Q: What does r²SCAN give for wurtzite ZnS (P63mc) (remark: doubtful: it includes the strain energy of another functional's geometry)?
A: The formation energy is -1.01 eV per atom.
When ZnS (F-43m) is measured, the formation enthalpy is -205.98 kJ/mol (298 K, more stable of two crystalline forms).

Q: What does PET-OMat-S (machine-learned potential) give for AlGa5As6 (Cm, No. 8)?
A: The formation energy is -0.36 eV per atom.

Q: What does r²SCAN give for Y3Sc2AlN6 (P3m1)?
A: The formation energy is -1.87 eV per atom.

Task: estimate the GGA-PBE result for a sheet of HfSnSe2S2.
Answer: formation energy -0.86 eV per atom